half-Heusler PtSbTb, Tb vacancy defect, at the defect's most favorable μ limit by r2SCAN with HSE06 band edges => ΔHf (EF = E_VBM + Eg/2) 1.30 eV
HgBeTe2 (I-42d), V on Hg's site, in the growth that favours it most by r2SCAN+rVV10 with HSE06 band edges (remark: further charges may be stable) => ΔHf (EF = E_VBM + Eg/2) 1.09 eV
trigonal calcium copper zinc arsenide Ca3Cu2Zn2As4 (P-3m1, No. 164), vanadium-on-Zn substitution, at the defect's most favorable μ limit by r2SCAN with HSE06 band edges => ΔHf (EF = E_VBM + Eg/2) 0.61 eV
cubic zinc beryllium telluride ZnBe3Te4 (P-43m, No. 215), Li-on-Be substitution, at the defect's most favorable μ limit by r2SCAN with HSE06 band edges => ΔHf (EF = E_VBM + Eg/2) -0.23 eV
anosovite-type N5Ta3, N self-interstitial, chemical potential limit: equilibrium with host decomposition phases by r2SCAN with HSE06 band edges => ΔHf (EF = E_VBM + Eg/2) 3.07 eV
pre-perovskite PbTiO3 (I4/m), Ti vacancy, in the growth that favours it most by r2SCAN with HSE06 band edges => ΔHf (EF = E_VBM + Eg/2) 2.69 eV
rhombohedral indium gallium oxide In3GaO6 (R-3, No. 148), Ga vacancy defect, 3a site, fractional coordinates 0, 0, 0, growth limit where the defect forms most readily by r2SCAN with HSE06 band edges (remark: further charges may be stable) => ΔHf (EF = E_VBM + Eg/2) 6.35 eV
Cu3AsS4 (Pmn21), S vacancy, site 4b at 0.25 0.66 0.37, in the growth that favours it most by r2SCAN with HSE06 band edges (remark: further charges may be stable) => ΔHf (EF = E_VBM + Eg/2) 0.98 eV
beta-InSe (P63/mmc), Sb on Se's site, in the growth that favours it most by r2SCAN+rVV10 with HSE06 band edges => ΔHf (EF = E_VBM + Eg/2) 0.98 eV
tetragonal copper sulfide Cu2S (P43212, No. 96), F-on-S substitution, at the defect's most favorable μ limit by r2SCAN with HSE06 band edges (remark: further charges may be stable) => ΔHf (EF = E_VBM + Eg/2) 1.61 eV
SrCa3Hf4O12 (Pm), interstitial H, in the growth that favours it most by r2SCAN with HSE06 band edges => ΔHf (EF = E_VBM + Eg/2) 0.98 eV
MgO3Si ilmenite, Cl-on-O substitution, at the defect's most favorable μ limit by r2SCAN with HSE06 band edges (remark: further charges may be stable) => ΔHf (EF = E_VBM + Eg/2) 3.51 eV